Simulation summary

r2SCAN ΔSCF on r2SCAN+rVV10 geometries run on Y2O3(111) (bixbyite, fluorinated, bridging F at 3.1 nm⁻²), surface Y atom (bonded to 5 O; 1.1 Å below the surface's top heavy atom; one of 3 alike) (remark: its lab check passed, but had no case like this; its calibration, in a metal, may not carry over; less sure for a transition metal in a compound) finished: Y 3d5/2 BE (vs. E_vac, one-point calibration to experiment) = 160.96 eV